First-principles data

We ran GGA-PBEsol on FeB-type HfSi (+2% [100] uniaxial strain, lateral dimensions fixed) and found that its density of states within about 0.2 eV of the Fermi energy is 0.235 states/eV per atom, its elastic strain energy is 5.011 meV atom⁻¹ and its uniaxial normal stress (compression negative) is 4.809 GPa.